According to r2SCAN+U, RbBa2Mn2F11 [I4/mmm] has an abs(C_Q) for Ba of 13.3 MHz, a highest Ba NQR frequency of 6.64 MHz, a V_zz(Mn) of -9.10 ×10²¹ V/m², a η_Q(Mn) of 0.00, an abs(C_Q) for Mn of 72.6 MHz and a highest Mn NQR frequency of 21.8 MHz.
At the DFT (r2SCAN) level, CZTS (Cu2ZnSnS4) [P-42m] shows an abs(C_Q) for Zn of 1.06 MHz, a highest Zn NQR frequency of 0.318 MHz, a V_zz(Sn) of 1.47 ×10²¹ V/m², a η_Q(Sn) of 0.00, a V_zz(S) of 10.9 ×10²¹ V/m² and a η_Q(S) of 0.35.
According to DFT (r2SCAN), BaNi2AsP [I4mm] has an abs(C_Q) for Ni of 4.69 MHz, a highest Ni NQR frequency of 2.34 MHz, a V_zz(As) of 2.50 ×10²¹ V/m², a η_Q(As) of 0.00, an abs(C_Q) for As of 18.8 MHz and a highest As NQR frequency of 9.41 MHz.
According to r2SCAN+rVV10, F5H6N2Sb [Pnma] has an abs(C_Q) for N of 4.21 MHz and a highest N NQR frequency of 3.30 MHz.
According to DFT (r2SCAN), In4SrY3 [P4/mmm] has an abs(C_Q) for In of 18.3 MHz and a highest In NQR frequency of 2.85 MHz.
At the DFT (r2SCAN) level, Ge2InNi9 [P4/mmm] shows an abs(C_Q) for Ge of 3.03 MHz and a highest Ge NQR frequency of 0.505 MHz.
According to DFT (r2SCAN), C2GaGeMo4 [P-6m2] has an abs(C_Q) for Ge of 69.1 MHz, a highest Ge NQR frequency of 11.5 MHz, a V_zz(C) of 0.26 ×10²¹ V/m² and a η_Q(C) of 0.00.
According to DFT (r2SCAN), Ge2O8ThZr [I-4m2] has an abs(C_Q) for Zr of 2.04 MHz and a highest Zr NQR frequency of 0.613 MHz.
At the r2SCAN+rVV10 level, C12H13NO3S [P21] shows an abs(C_Q) for S of 30.3 MHz and a highest S NQR frequency of 17.3 MHz.
At the DFT (r2SCAN) level, SrLaAgSi3 [Fmmm] shows an abs(C_Q) for La of 5.93 MHz, a highest La NQR frequency of 1.25 MHz, a V_zz(Ag) of 13.4 ×10²¹ V/m² and a η_Q(Ag) of 0.07.
According to r2SCAN+rVV10, Bi2Fr2InK [Ibam] has an abs(C_Q) for Bi of 607 MHz and a highest Bi NQR frequency of 101 MHz.
At the DFT (r2SCAN) level, MnNbPdSe4 [Cm] shows an abs(C_Q) for Nb of 58.2 MHz and a highest Nb NQR frequency of 9.27 MHz.
According to DFT (r2SCAN), BaZnF4 [Pnma] has an abs(C_Q) for Zn of 12.3 MHz and a highest Zn NQR frequency of 3.27 MHz.
At the DFT (r2SCAN) level, Ge2HoNi2 [I4/mmm] shows an abs(C_Q) for Ge of 35.1 MHz and a highest Ge NQR frequency of 5.86 MHz.
At the DFT (r2SCAN) level, HfTi3Al3 [P63/m] shows an abs(C_Q) for Ti of 14.8 MHz, a highest Ti NQR frequency of 3.18 MHz, a V_zz(Al) of 1.54 ×10²¹ V/m², a η_Q(Al) of 0.63, an abs(C_Q) for Al of 5.45 MHz and a highest Al NQR frequency of 1.53 MHz.
According to r2SCAN+rVV10, potassium hexachlorotantalate(IV) (K2TaCl6) [Fm-3m] has an abs(C_Q) for Ta of 2014 MHz, a highest Ta NQR frequency of 432 MHz, a V_zz(Cl) of 6.64 ×10²¹ V/m², a η_Q(Cl) of 0.41, an abs(C_Q) for Cl of 13.1 MHz and a highest Cl NQR frequency of 6.74 MHz.
At the r2SCAN+rVV10 level, Bi2Ca3Li3Sb [P-62m] shows an abs(C_Q) for Ca of 1.70 MHz, a highest Ca NQR frequency of 0.363 MHz, a V_zz(Bi) of -9.53 ×10²¹ V/m², a η_Q(Bi) of 0.00, an abs(C_Q) for Bi of 97.2 MHz and a highest Bi NQR frequency of 16.2 MHz.
According to DFT (r2SCAN), Co2NiSc3 [P4/mmm] has an abs(C_Q) for Ni of 3.01 MHz and a highest Ni NQR frequency of 1.51 MHz.
According to r2SCAN+U, Ba2O6TaV [I4/mmm] has an abs(C_Q) for Ta of 569 MHz, a highest Ta NQR frequency of 122 MHz, a V_zz(V) of -7.60 ×10²¹ V/m², a η_Q(V) of 0.00, an abs(C_Q) for V of 9.55 MHz and a highest V NQR frequency of 2.05 MHz.
According to DFT (r2SCAN), Ge2Ir3La [P6/mmm] has an abs(C_Q) for Ge of 34.0 MHz and a highest Ge NQR frequency of 5.67 MHz.
According to DFT (r2SCAN), CoNi2IrAl4 [R-3m] has an abs(C_Q) for Ni of 1.22 MHz and a highest Ni NQR frequency of 0.612 MHz.
At the DFT (r2SCAN) level, CoLa4 [I4_1/amd] shows an abs(C_Q) for Co of 117 MHz and a highest Co NQR frequency of 25.2 MHz.
According to DFT (r2SCAN), GaIr2SnSr [P4/nmm] has an abs(C_Q) for Ga of 8.53 MHz, a highest Ga NQR frequency of 4.26 MHz, a V_zz(Sn) of -5.49 ×10²¹ V/m² and a η_Q(Sn) of 0.00.
At the r2SCAN+U level, CoF6MgSn [P312] shows an abs(C_Q) for Co of 98.2 MHz, a highest Co NQR frequency of 21.0 MHz, a V_zz(Sn) of -2.10 ×10²¹ V/m², a η_Q(Sn) of 0.00, a V_zz(F) of -5.20 ×10²¹ V/m² and a η_Q(F) of 0.64.